Calculated properties

[HSE06-D3//r²SCAN+rVV10] TaCl5 on the 2×1 reconstructed Si(100) surface terminated by one H per dimer atom, molecular adsorbate, areal density 0.85 nm⁻² (remark: not checked against measurements): E_ads (negative for stable adsorption) = -1.00 eV
[LDA] (001) MgO/BeO superlattice in the rock-salt structure, 2 and 1 cation planes in turn, stress-free, space group Cmc21, pseudocubic axes a ≤ b, single domain at 0 K and fixed strain (remark: not checked against measurements; the rock-salt cell is probably only metastable; functionals give different forms of the rock-salt cell; functionals give different space groups; r2SCAN+rVV10 misses the rise in permittivity seen in real (Be,Mg)O films): k value normal to the layers between fields of ±1 MV/cm = 33.2, induced dipole moment per unit volume perpendicular to the layers at 1 MV/cm = 2.85 μC/cm², energy stored per unit volume at 1 MV/cm along the layer normal = 1.41 J/cm³